{"formula": "Hg2SSe", "sg": "P3m1", "xc": "Stillinger-Weber (force field)", "polycrystalline shear modulus in the Voigt-Reuss-Hill approximation [GPa]": 21.30, "E_VRH [GPa]": 57.09, "C11 [GPa]": 89.77, "C12 [GPa]": 46.86, "C13 [GPa]": 42.14, "C33 [GPa]": 93.57}
{"formula": "WMoS3Se", "case": "free-standing 2D crystal", "xc": "DFT (LDA)", "calculated minimum vertical band gap [eV]": 1.792}
{"formula": "tetragonal zirconium titanate", "sg": "P-4m2, #115", "xc": "DFT-PBE", "volume [Å3/atom]": 10.9}
{"formula": "monoclinic Ga7AlN8", "sg": "Cm, #8", "case": "-1% uniaxial strain along [010]", "xc": "HSE06@PBE", "calculated minimum vertical band gap [eV]": 3.204}
{"formula": "cubic Cr2AgTe4", "sg": "Fd-3m, #227", "xc": "DFT-PBEsol", "total magnetic moment per atom [μB/atom]": 0.78}
{"formula": "orthorhombic TaWMo2Se8", "sg": "Pmm2, #25", "case": "+1.2% biaxial strain in the (010) plane", "xc": "PBE+D3(BJ)", "distance from tungsten to the furthest atom in its first coordination sphere [Å]": 2.548, "out-of-plane strain ε_⊥ for the (010) orientation [%]": -0.429}
{"formula": "alpha-zirconium monosilicide", "sg": "Pnma, #62", "case": "-2.4% biaxial strain in the (001) plane", "xc": "AM05", "DOS within ~0.2 eV of E_F [states/eV per atom]": 0.272}
{"formula": "monoclinic Th3B2C3", "sg": "P2/m, #10", "case": "-1% uniaxial strain along [001]", "xc": "DFT (r2SCAN)", "DOS within ~0.2 eV of E_F [states/eV per atom]": 0.315, "strain energy [meV atom⁻¹]": 1.723, "uniaxial stress σ (positive in tension) [GPa]": -3.461}
{"formula": "SiGe", "sg": "Imm2", "xc": "GFN1-xTB (tight binding)", "volume [Å3/atom]": 23.1}
{"formula": "orthorhombic TiMoN", "sg": "Imma, #74", "case": "+1% uniaxial strain along [010]", "xc": "DFT-PBE", "DOS within ~0.2 eV of E_F [states/eV per atom]": 0.605}
{"formula": "monoclinic Nb3CN2", "sg": "C2/m, #12", "case": "+3.6% uniaxial strain along [001]", "xc": "PET-MAD-S 1.6 (machine-learned potential)", "strain energy [meV atom⁻¹]": 13.24, "uniaxial stress σ (positive in tension) [GPa]": 10.77}
{"formula": "tetragonal titanium(IV) oxide", "sg": "P4_2/nmc, #137", "case": "on the lattice of HfO2", "xc": "DFT-PBE", "calculated bandgap [eV]": 1.80, "experimental value": "unstrained TiO2 (anatase, I41/amd): band gap 3.2 eV"}
{"formula": "trigonal WMoS2Se2", "sg": "P3m1, #156", "case": "-2% uniaxial strain along [11-20]", "xc": "PBE+D3(BJ)", "volume [Å3/atom]": 18.3}
{"formula": "rhombohedral Ir4GeSi3", "sg": "R3, #146", "xc": "PET-OMat-S (machine-learned potential)", "C44 [GPa]": 70.59}
{"formula": "monoclinic Ge5Si7", "sg": "Cm, #8", "case": "-1% biaxial strain in the (001) plane", "xc": "Tersoff (force field)", "volume [Å3/atom]": 20.8}
{"formula": "trigonal zinc silicon nitride", "sg": "P3m1, #156", "xc": "MACE-MPA-0 (machine-learned potential)", "C44 [GPa]": 63.25}